harmonic transition-state theory on r²SCAN+rVV10//rev-vdW-DF2 gives CH3CH2OH* dissociation to CH3CH2O* + H* on Br/Mo(110) with 5.3 Br atoms/nm² (slab area 1.12 × 10⁻¹⁴ cm² per cell) (remark: the same calculation in rev-vdW-DF2 missed its lab check on clean surfaces' barriers; the layer rearranges into a higher form than its reference, and a lower one may exist; any barrier to entering the layer is left out) a log10 γ (reaction probability per gas-phase collision with the surface, no blocking by the layer, 300 °C) of -0.2.
r²SCAN+rVV10 predicts that an isolated slab with 8 metal-atom layers built from bulk P21/c ZrO2 in the (111) orientation (relaxed in-plane lattice parameters, as-cut surface areas, clean surfaces) (remark: not checked against measurements) has a mean cation q_Bader (cation layer 1 from the surface, two-face average) of 2.63 e, a mean cation q_Bader (cation layer 2 from the surface, two-face average) of 2.67 e, a mean cation q_Bader (cation layer 3 from the surface, two-face average) of 2.67 e and a mean cation q_Bader (cation layer 4 from the surface, two-face average) of 2.67 e.
PBE0-D3(BJ)//ωB97X-D3(BJ) predicts that gaseous Mo(NMe2)2 (name: bis(dimethylamido)molybdenum) has a triplet–quintet electronic energy gap, E(triplet) − E(quintet) of 0.61 eV.
r²SCAN gives W dissolved in zirconium(III) nitride (space group Fm-3m, No. 225) (rich limits from the elemental reference phases or the onset of spontaneous vacancy formation, neglecting secondary compound phases) (remark: this method missed its lab check) an activation energy for Zr-vacancy-mediated diffusion at equilibrium under Zr-rich conditions, referenced to the most stable site of 5.87 eV and an equilibrium activation energy for diffusion by the Zr vacancy mechanism, relative to its most stable site (N-rich limit) of 3.65 eV.
GGA-PBEsol gives a perovskite cell of 8 BaTiO3 units with 2 of its titanium atoms replaced by tin (single SQS realization, lattice and atoms fully relaxed at zero pressure, Cm, axes a_pc ≤ b_pc ≤ c_pc) (remark: the same calculation in r2SCAN+rVV10 missed its lab check; the cell is polar, so this may be a frozen ferroelectric's response) a soft-mode wavenumber along a of 214 cm^-1, a soft-mode frequency ω_s in the b direction of 214 cm^-1, a c-axis soft-mode frequency of 131 cm^-1, a soft-mode fraction of the ionic dielectric constant along a of 0.35, a fractional soft-mode contribution to ε_ion along b of 0.35 and a relative weight of the soft mode in the phonon part of the permittivity (E ∥ c) of 0.10.
LAK predicts that hcp elemental magnesium (space group P6_3/mmc, No. 194) (remark: not checked against measurements) has a G/A (ballistic) across (0001) of 0.680 ×10¹⁵ S/m², a G/A (ballistic) across (10-10) of 0.638 ×10¹⁵ S/m², a G/A (ballistic) across (11-20) of 0.650 ×10¹⁵ S/m², a G/A (ballistic) across (10-11) of 0.667 ×10¹⁵ S/m² and a ⟨G/A⟩ in the ballistic limit, averaged over all plane normals of 0.676 ×10¹⁵ S/m².
r²SCAN with semicore states predicts that an O atom (bonded to 1 Ga and 2 Zn at 1.79 to 1.93 Å) in a-Ga-Zn-O (cation ratio Ga:Zn = 1:2) (quenched structure 2, no defects) (remark: such values missed their lab check; a learned potential made the glass) has a ¹⁷O NMR quadrupolar coupling parameter C_Q of 4.67 MHz.
rev-vdW-DF2 gives lone antimony atom on a free-standing one-layer 1H-NbS2 membrane with one missing S atom in the top face (remark: the same calculation in r2SCAN+rVV10 missed its lab check) a maximum binding energy over all sites, relative to the free atom (positive = bound) of 2.96 eV, a transition-state energy for penetration relative to the free atom of 0.93 eV, an adsorption energy at the most stable site relative to bulk Sb, negative if more stable than the bulk of -0.04 eV, a transition-state energy for passing through the sheet, relative to bulk Sb of 3.86 eV, a relative energy of the deepest site (zero: adatom on pristine sheet) of -0.02 eV and a transition-state energy for passing through the sheet, relative to an adatom on the pristine sheet of 3.88 eV.
rev-vdW-DF2//r²SCAN+rVV10 gives the reaction C3H9Si* + H2O → C3H10OSi + H* at a full inhibitor layer of (dimethylamino)trimethylsilane (bound by SiMe3(NMe2) + H* → SiC3H9* + C2H7N; 3.9 per nm²) on amorphous Ta2O5 surface with an OH density of 4.7 nm⁻² (1.27 nm² of surface per supercell) (remark: r2SCAN+rVV10 missed its lab check on layers' densities and losses; one patch of a glass that a learned potential made; the slab has a lower form) a ΔE, separated reactants → adsorbed products of -0.27 eV, a reaction energy including product desorption, relative to the separated reactants of 0.55 eV and a desorption energy of the gaseous by-product of 0.82 eV.
DD-r²SCAN gives Ti on In's site next to interstitial O in bixbyite In2O3 (space group Ia-3) (in its lowest form at each charge) (remark: not checked against measurements) a V_rel (q = +1, E_F = VBM) of -0.4 Å3, a V_rel (q = +1, E_F = CBM) of 5.3 Å3, a minimum dE_f/dε over defect orientations for biaxial tensile strain in the (001) plane, q = +1, E_F at the VBM of -20 meV/%, a maximum dE_f/dε over defect orientations for biaxial tensile strain in the (001) plane, q = +1, E_F at the VBM of 34 meV/%, a minimum ∂E_form/∂ε over orientations, uniaxial tension along [110] with lateral relaxation, charge state +1, Fermi level at E_v of -24 meV/% and a maximum strain derivative of the defect formation energy over orientations, uniaxial tension along [110], charge state +1, Fermi level at the VBM of 22 meV/%.
HSE06 on r²SCAN geometries predicts that an O atom (bonded to 1 Ga and 2 Zn at 1.80 to 1.98 Å) in a-InGaZnO4 (quenched structure 8, no defects) (remark: such values missed their lab check; a learned potential made the glass) has a ¹⁷O NMR quadrupolar coupling parameter C_Q of 4.74 MHz.
r²SCAN gives an H atom (neighbours Ga at 1.63 Å (which has 3 O), In at 2.06 Å (5 O); nearest O at 2.64 and 2.65 Å) at an O vacancy holding one H (charge 0; as H on metal; the missing O was bonded to 2 In and 1 Ga; nearest metals Ga at 1.8 Å, In at 2.2 Å, In at 2.3 Å, Ga at 3.0 Å and Ga at 3.4 Å) in amorphous In-Ga oxide (In:Ga = 1:2) (remark: not checked against measurements; a learned potential made the glass; this form is never the stable one in HSE06) a ¹H Fermi contact hyperfine coupling of 59.9 MHz, a principal value of A(¹H) with the smallest magnitude of 55.6 MHz, an intermediate-magnitude principal value of the ¹H hyperfine tensor of 57.0 MHz and a ¹H hyperfine coupling tensor principal component (largest in magnitude) of 67.0 MHz.
ωB97M-V/C-PCM//B3LYP-D4 predicts that the Ge(GeH3)(SiH3)(OH)-SiH3 + H2O2 reaction in water (Ge–Si bond oxidation, cluster model of SiGe) (multistep oxidation in 1 M etchant with 3 extra explicit solvent waters) (remark: this method missed its lab check; the change with temperature is unreliable; ωB97M-V's barriers for Ge and SiGe are far above those from measured etch rates) has a log₁₀(k_TST/s⁻¹) per bond (80 °C, [etchant] = 1 M) of -1.3.
RPBE//rev-vdW-DF2 gives the reaction Al(C2H5)2I* → Al(C2H5)2* + I* on Al-terminated θ-CuAl2(001) (remark: this method puts whole depositions too far uphill) an energy change of the surface reaction, each species adsorbed on its own of 0.28 eV.
PBEsol (partly with r²SCAN force constants) + T-matrix and Boltzmann transport gives substitutional ruthenium (Ru_Ge) in germanium-I (charge-neutral) (remark: the same calculation in r2SCAN missed its lab check; from a small supercell, whose images affect the defect strongly; the host's gap nearly or wholly closes in this functional; sensitive to a small gap between the defect's levels) a defect concentration at which κ_latt(300 K) is 10% below its defect-free value of 2.7e+19 per cm³ and a defect concentration at which κ_latt(300 K) is 50% below its defect-free value of 6e+20 per cm³.
r²SCAN predicts that oxygen vacancy (V_O) in a-Ga2O3 (sample average, E_F set to the CBM, μ = ½E(O2)) (remark: a learned potential made the glass; not checked against measurements) has a combined formation (lowest) and long-range migration energy, E_f + E_b, in the +2 charge state of 4.89 eV.
RPBE//r²SCAN+rVV10 predicts that the reaction HF(g) → HF(surface, split or whole) on surface-fluorinated rutile-type SnO2(110) with initial F densities of 4.7 nm⁻² (terminal) and 4.7 nm⁻² (bridging), after HF adsorption to 4.7 nm⁻² (periodic surface cell, 1.29 nm² in area) (remark: not checked against measurements; a rebuilt layer, which a real surface needn't reach; sensitive to the slab's thickness) has a mean ΔE_rxn from zero up to this coverage of -0.27 eV and a mean reaction energy between 3.1 nm⁻² and this coverage of -0.21 eV.
PBE0-D3(BJ)//ωB97X-D3(BJ) predicts that the gas-phase dissociative ionization e⁻ + Ru(PhEt)(dmbd) → Ru(PhEt)⁺ + dmbd + 2 e⁻ (PhEt: ethylbenzene, dmbd: 2,3-dimethylbutadiene) (remark: not checked against measurements) has a thermochemical reaction threshold ΔE(0 K) of 9.72 eV.
r²SCAN gives a Ga atom (bonded to 4 O; 2.38 Å from the defect) at an O vacancy (charge +2; the missing O was bonded to 2 In and 1 Ga; nearest metals Ga at 2.0 Å, Ga at 2.4 Å, In at 2.4 Å, In at 3.0 Å and Ga at 3.0 Å) in non-crystalline In–Ga–Zn oxide with [In]:[Ga]:[Zn] = 1:3:2 (remark: not checked against measurements; a learned potential made the glass; includes a lasting rearrangement of the glass; without the cell's charged background, about 0.2 eV higher per unit of positive charge; with the core hole its sign may differ) an initial-state chemical shift of the Ga 1s binding energy from its mean in the defect-free film of -0.10 eV and an initial-state contribution to the Ga 1s binding energy shift, referenced to the same atom with no defect present of -0.03 eV.
ωB97M-V//ωB97X-D3(BJ) predicts that ion-pair production in the gas phase (e + GeCl3(OH) → GeCl3⁺ + OH⁻ + e) (remark: not checked against measurements) has a thermochemical reaction threshold ΔE(0 K) of 10.89 eV.
r²SCAN predicts that an In atom (neighbours O at 2.09, 2.14, 2.16, 2.19 and 2.25 Å; nearest metal In at 3.24 Å; 4.52 Å from the defect) at an O vacancy (charge +1; the missing O was bonded to 1 In and 3 Zn; nearest metals In at 2.1 Å, Zn at 2.2 Å, Zn at 2.5 Å, Zn at 2.7 Å and Zn at 3.3 Å) in non-crystalline In–Ga–Zn oxide with [In]:[Ga]:[Zn] = 3:1:1 (remark: a learned potential made the glass; it may ionize in a larger cell; this form is never the stable one in HSE06) has an integrated s spin density within the atom's PAW sphere of 0.006 electrons, an α minus β p-electron population in the atom's PAW sphere of 0.000 electrons and a d-orbital spin population in the atom's PAW sphere of 0.000 electrons.
optB88-vdW//r²SCAN+rVV10 predicts that an inhibitor layer of acetylacetone (enol) (bound by Hacac → C5H7O2* + ½ H2) on bare TiN(100) (1.78 nm² cell) (remark: r2SCAN+rVV10 missed its lab check on layers' densities and losses; its electronic state is in doubt) has a saturation coverage, until sites run out or further molecules gain over 1.5 eV less than the first of 3.4 molecules per nm².
PBEsol + spin-orbit coupling + Landauer transport gives N at the Σ5 (210)[001] symmetric tilt grain boundary in fcc Ir (interstitial, 6.05 solute atoms per nm²) (remark: the same calculation in r2SCAN missed its lab check on pure metals' clean boundaries) a ΔRA relative to the clean boundary of 0.241 fΩ m², an area-normalized resistance of 0.739 fΩ m², an average probability of electron reflection of 59.1 % and a conductance per area from the Landauer formula of 0.7999 ×10¹⁵ S/m².
scalar-relativistic r²SCAN predicts that an isolated pair of neutral Sc and Zr atoms (lowest electronic state found, the interaction energy over the bare nuclei's repulsion) (remark: not checked against measurements; r2SCAN's free Zr atom has a configuration that isn't the lowest in CCSD(T)) has a Coulomb screening function at an internuclear distance of 1.5 Å of 0.00146, a Coulomb screening function at an internuclear distance of 1.6 Å of 0.000848, a Coulomb screening function at an internuclear distance of 1.8 Å of 0.000139, a Coulomb screening function at an internuclear distance of 2 Å of -0.000163 and a Coulomb screening function at an internuclear distance of 2.2 Å of -0.000277.